First-principles data

ωB97M-V/SMD//B3LYP-D4 with no outer waters and a literature proton hydration energy predicts that TaO(OH)3(H2O)2(aq) + H⁺ + HSO4⁻ = Ta(SO4)(OH)3(H2O)2(aq) + H2O (ligand, in any protonation state: sulfate) (remark: not checked against measurements, and ωB97M-V/SMD's mean absolute error on binding constants is 8.1 log units) has a log Keq at 25 °C of 5.7 and a standard Gibbs free energy of reaction at 25 °C of -32.7 kJ/mol.

DLPNO-CCSD(T)/CBS//B3LYP-D4 plus ωB97M-V/SMD solvation with no outer waters gives the complexation of aqueous [Si(H3SiO4)(OH)3] by H4SiO4 to form [Si(H3SiO4)2(OH)2] with loss of H2O (ligand, in any protonation state: silicate) (remark: not checked against measurements, and ωB97M-V/SMD's mean absolute error on binding constants is 8.1 log units) a log Keq at 25 °C of 1.0.

PBE0-D3(BJ)/SMD//B3LYP-D4 with 12 explicit outer waters gives the aqueous equilibrium [TaO(OH)4(H2O)]⁻ + C2H4O2 ⇌ [Ta(C2H3O2)(OH)5]⁻ + H2O (ligand, in any protonation state: acetate) (remark: not checked against measurements, and ωB97M-V/SMD's mean absolute error on binding constants is 1.8 log units) a log Keq at 25 °C of 5.3.

DLPNO-CCSD(T)/CBS//B3LYP-D4 plus ωB97M-V/SMD solvation with no outer waters predicts that the aqueous equilibrium [TeO(OH)5]⁻ + C2H2O4 ⇌ [TeO(C2O4)(OH)3]⁻ + 2 H2O (ligand, in any protonation state: oxalate) (remark: not checked against measurements, and ωB97M-V/SMD's mean absolute error on binding constants is 8.1 log units) has a log Keq at 25 °C of 7.0.

r²SCAN-D4/SMD//B3LYP-D4 with no outer waters gives [Si(C2H4NO2)(OH)5]²⁻ + C2H5NO2 ⇌ [Si(C2H4NO2)2(OH)4]²⁻ + H2O in water (ligand, in any protonation state: glycinate) (remark: not checked against measurements, and ωB97M-V/SMD's mean absolute error on binding constants is 8.1 log units) a log Keq at 25 °C of 1.7.

ωB97M-V/SMD//B3LYP-D4 with no outer waters and a literature proton hydration energy predicts that the aqueous equilibrium [MoO(OH)4]⁻ + Cl⁻ + H⁺ ⇌ [MoOCl(OH)3(H2O)]⁻ (remark: not checked against measurements, and ωB97M-V/SMD's mean absolute error on binding constants is 8.1 log units) has a log Keq at 25 °C of 6.6 and a standard Gibbs free energy of reaction at 25 °C of -37.7 kJ/mol.

ωB97M-V/SMD//B3LYP-D4 with no outer waters gives the aqueous equilibrium [Hf(OH)4(H2O)2] + C10H16N2O8 ⇌ [Hf(C10H12N2O8)(H2O)2] + 4 H2O (ligand, in any protonation state: ethylenediaminetetraacetate) (remark: not checked against measurements, and ωB97M-V/SMD's mean absolute error on binding constants is 8.1 log units) a log Keq at 25 °C of 36.5 and a standard Gibbs free energy of reaction at 25 °C of -208.3 kJ/mol.

ωB97M-V/C-PCM//B3LYP-D4 with no outer waters predicts that the aqueous equilibrium [Si(C2O4)(OH)3]⁻ + C2H2O4 ⇌ [Si(C2O4)2(OH)(H2O)]⁻ + H2O (ligand, in any protonation state: oxalate) (remark: not checked against measurements, and ωB97M-V/SMD's mean absolute error on binding constants is 8.1 log units) has a log Keq at 25 °C of 3.4.

ωB97M-V/SMD//B3LYP-D4 with 12 explicit outer waters predicts that the complexation of aqueous [RuF3(OH)(H2O)2] by HF to form [RuF4(H2O)2] with loss of H2O (remark: not checked against measurements, and ωB97M-V/SMD's mean absolute error on binding constants is 1.8 log units) has a log Keq at 25 °C of -0.8 and a standard Gibbs free energy of reaction at 25 °C of 4.8 kJ/mol.

r²SCAN-D4/SMD//B3LYP-D4 with 12 explicit outer waters predicts that the reaction of [TaO(OH)3(H2O)2] with H⁺ and Cl⁻ in water to give [TaCl(OH)4(H2O)] and H2O (remark: not checked against measurements, and ωB97M-V/SMD's mean absolute error on binding constants is 1.8 log units) has a log Keq at 25 °C of -0.6.

r²SCAN-D4/SMD//B3LYP-D4 with 12 explicit outer waters predicts that the aqueous equilibrium [SiF2(OH)2(H2O)] + HF ⇌ [SiF3(OH)(H2O)2] (remark: not checked against measurements, and ωB97M-V/SMD's mean absolute error on binding constants is 1.8 log units) has a log Keq at 25 °C of 2.3.

PBE0-D3(BJ)/SMD//B3LYP-D4 with no outer waters gives ligand exchange between [MoO3(OH)]⁻ and C2H4O2 yielding [MoO3(C2H3O2)]⁻ and H2O in aqueous solution (ligand, in any protonation state: acetate) (remark: not checked against measurements, and ωB97M-V/SMD's mean absolute error on binding constants is 8.1 log units) a log Keq at 25 °C of -1.9.

r²SCAN-D4/SMD//B3LYP-D4 with 12 explicit outer waters gives the aqueous equilibrium [ZrF2(OH)2(H2O)2] + HF + H2O ⇌ [ZrF3(OH)(H2O)4] (remark: not checked against measurements, and ωB97M-V/SMD's mean absolute error on binding constants is 1.8 log units) a log Keq at 25 °C of 4.8.

ωB97M-V/SMD//B3LYP-D4 with no outer waters predicts that [HfF2(OH)4]²⁻ + HF ⇌ [HfF3(OH)3]²⁻ + H2O in water (remark: not checked against measurements, and ωB97M-V/SMD's mean absolute error on binding constants is 8.1 log units) has a log Keq at 25 °C of 12.2 and a standard Gibbs free energy of reaction at 25 °C of -69.4 kJ/mol.

PBE0-D3(BJ)/SMD//B3LYP-D4 with 12 explicit outer waters predicts that the complexation of aqueous [Hf(OH)4(H2O)2] by CH4N2O to form [Hf(CH4N2O)(OH)4(H2O)] with loss of H2O (ligand, in any protonation state: urea) (remark: not checked against measurements, and ωB97M-V/SMD's mean absolute error on binding constants is 1.8 log units) has a log Keq at 25 °C of 0.9.

ωB97M-V/SMD//B3LYP-D4 with 12 explicit outer waters predicts that Hf(OH)4(H2O)2 + HNO2 = Hf(NO2)(OH)3(H2O)3 (aqueous) (ligand, in any protonation state: nitrite) (remark: not checked against measurements, and ωB97M-V/SMD's mean absolute error on binding constants is 1.8 log units) has a log Keq at 25 °C of 2.2 and a standard Gibbs free energy of reaction at 25 °C of -12.6 kJ/mol.